Simulation summary

| Crystal | Space group | Case | Functional | Remark | Result |
|---|---|---|---|---|---|
| H-transfer step from adsorbed CHCCHC to the Ru(10-15) surface, CHCCHC* → CCHCC* + H* | - | - | rev-vdW-DF2 | - | C-H distance in the transition state (breaking bond) 1.56 Å; magnitude of the transition state's imaginary frequency (rigid slab) 822 cm-1; net Bader charge on the adsorbate in the transition state -1.18 e; zero-point correction to the forward barrier -0.15 eV |
| gas-phase SiH4 activation by Ir(acac)(CO)2 via oxidative addition to form IrH(SiH3)(acac)(CO)2 | - | acac: acetylacetonate | transition-state theory with Eckart tunneling on PW6B95-D3(BJ)//ωB97X-D3(BJ) | the same calculation in ωB97M-V missed its lab check on rates; may be far slower at low pressure | log10 of the rate constant in cm³ molecule⁻¹ s⁻¹ (100 °C, high-pressure limit) -22.3; log10 of the rate constant in cm³ molecule⁻¹ s⁻¹ (200 °C, high-pressure limit) -20.3; log10 of the rate constant in cm³ molecule⁻¹ s⁻¹ (300 °C, high-pressure limit) -19.0; log10 of the rate constant in cm³ molecule⁻¹ s⁻¹ (400 °C, high-pressure limit) -18.1 |
| C–O pair (neutral atoms, isolated) | - | lowest electronic state found | scalar-relativistic r2SCAN | - | highest occupied orbital energy (0.25 Å apart) -3.55 eV; highest occupied orbital energy (0.3 Å apart) -3.47 eV; highest occupied orbital energy (0.35 Å apart) -3.36 eV; highest occupied orbital energy (0.4 Å apart) -2.41 eV; highest occupied orbital energy (0.45 Å apart) -3.79 eV; highest occupied orbital energy (0.5 Å apart) -7.09 eV |
| NH* adlayer on Mo–Si-terminated tetragonal MoSi2(110) | - | 1.25 nm² cell | r2SCAN+rVV10//rev-vdW-DF2 | not checked against measurements; the surface itself rearranges; may be too high, as it was run without spin; may be far too high, as forms that rebuild the surface were set aside | mean formation energy per adsorbate (14.4 per nm², against NH3(g) and H2(g)) 0.11 eV |
| amorphous InGaZnO4 | - | O atom (bonded to 1 Ga and 2 Zn; to 2 Ga and 2 Zn without the defect; 2.00 Å from the defect) at an O vacancy holding one H (charge +1; as H on metal; the missing O was bonded to 1 In, 1 Ga and 2 Zn; nearest metals Ga at 2.0 Å, Zn at 2.2 Å, Zn at 2.4 Å, In at 3.0 Å and Ga at 3.1 Å) | r2SCAN | not checked against measurements; a learned potential made the glass; without the cell's charged background, about 0.2 eV higher per unit of positive charge; with the core hole its sign may differ | initial-state O 1s binding-energy shift (relative to its element's mean in the defect-free film) -0.35 eV; initial-state O 1s binding-energy shift (relative to the same atom without the defect) -0.19 eV |
| amorphous Al2O3 with 7.2 OH per nm² | - | reaction O-H* + GaMe3 → O-GaMe2* + CH4 (GaMe3 = trimethylgallium) at a full inhibitor layer of aniline (bound by aniline + OH* → C6H6N* + H2O; 4.5 per nm²), less one molecule per cell,, 1.11 nm² cell, gas at 10 Pa | transition-state theory on HSE06-D3(BJ)//r2SCAN+rVV10 | not checked against measurements; one patch of a glass that a learned potential made; the slab has a lower form; with estimated vibrations | Arrhenius activation energy of desorption of the gaseous product (250 °C) 0.09 eV; log10 of the rate constant of desorption of the gaseous product in s⁻¹ (250 °C) 11.7 |
| ZrHfO4 | Pc, no. 7 | Al atom occupying a Zr lattice site (AlZr), polar orthorhombic phase, Hf and Zr in alternate (001) planes, charge 0, spin 1/2, about C1 symmetry, nucleus: Zr with 7 O at 2.00 to 2.47 Å, 2.47 Å from the atom with the most spin | HSE06 | a lower, rearranged state exists; the isotropic part is numerically unsure by about 3 MHz; the isotropic part lacks core polarization | principal ⁹¹Zr hyperfine value (smallest in size) 5.13 MHz; principal ⁹¹Zr hyperfine value (middle in size) 5.70 MHz; principal ⁹¹Zr hyperfine value (largest in size) 5.76 MHz |
| reactant complex of the gas-phase abstraction Rh(EtCp)(chd) + H → Rh(cyclo[C(CH2CH2)CHCHCHCH])(chd) + H2 | - | doublet; chd: 1,3-cyclohexadiene | r2SCAN-D4//ωB97X-D3(BJ) | not checked against measurements | enthalpy at 298 K relative to the separated reactants -122.7 kJ/mol |
| gaseous AlH2(OSiH3)⁺ | - | doublet, cation of: dihydrido(siloxo)aluminium | ωB97X-D3(BJ) | - | Hirshfeld charge on the Al atom 0.88 e; least positive Hirshfeld charge on one lone H on the central Al -0.04 e; most positive Hirshfeld charge on one lone H on the central Al 0.08 e; Hirshfeld charge on the siloxo ligand 0.07 e; Hirshfeld spin population on the Al atom 0.14; lowest Hirshfeld spin population on one lone H on the central Al 0.04 |
| hexagonal AlN (layered, sheets fixed flat) with an average Sc cation-site occupancy of 33.3% and the dopants limited to every second layer perpendicular to c | - | stress-free, Al32Sc16N48 cell | PBEsol | - | lattice constant a 3.442 Å; lattice constant c 4.273 Å |
| hexagonal La2O3 | - | Li at an interstitial site (Li_i) | DD-RSH-CAM | a lower state may be missing; the carriers may be the host's own; a further charge may be stable; this method missed its lab check | highest stable charge 1 e; lowest stable charge 0.00 e |
| interstitial B at the coincidence interface of tetragonal MoSi2(110) with Ti-terminated TiN(111) | - | most stable site, one solute atom per 0.71 nm², matched at 4:9 surface cells, rotated by 0.1°, TiN strained by 0.9% and 0.6% | r2SCAN | an idealized interface, with no sites tried inside the TiN | shortest B-Si distance from the solute 1.89 Å; shortest B-Ti distance from the solute 2.12 Å; shortest B-Mo distance from the solute 2.45 Å; Bader charge of the B solute -2.30 e; Hirshfeld magnetic moment of the B solute 0.00 μB; Voronoi volume of the B solute 9.7 Å³ |
| low quartz (SiO2) | - | C-N pair (CO–NO), charge 0, spin 1/2, about C1 symmetry, nucleus: O with 2 Si at 1.61 to 1.62 Å, 2.81 Å from the atom with the most spin | r2SCAN on HSE06 geometries | - | quadrupole coupling eQVzz/h of ¹⁷O -5.22 MHz; net spin on the atom (in its Voronoi cell) 0.021 electrons |
| an O vacancy in a stack of amorphous Al2O3 between W(110) electrodes with 6.2 more O per nm² | - | 1.4 Å from the electrode's outer plane at interface 2, at a site bonded to 1 Al + 3 W, 8.8×10¹³ per cm² | LAK | one site in one model; only its sign was checked against measurements | shift of the electron barrier (positive if the effective work function rises) -0.02 eV |
| uncovered (111) face of iridium | - | surface Ir atom (bonded to 9 Ir, and to C of the adsorbate; 0.1 Å above the adsorbate-free surface's top heavy atom; one of 2 alike) beside intact adsorbed CpH, coverage 0.98 per nm² | RPBE ΔSCF on r2SCAN+rVV10 geometries | its lab check passed, but had no case like this | core-level Ir 4f7/2 binding energy (from the Fermi level, calibrated to one measured line) 60.49 eV; core-level Ir 4f7/2 binding-energy shift (relative to the substrate's own line) -0.32 eV |
| benzaldehyde adsorbed on amorphous Si3N4 with 4.3 NH2 and 4.3 NH per nm² | - | coverage 0.86 per nm², intact | r2SCAN+rVV10 | not checked against measurements; one small patch, and a learned potential made the glass; the surface is metastable, as it has a lower form; at best metastable, as a reacted form is lower in r2SCAN+rVV10 | adsorption energy (negative if bound) -0.82 eV |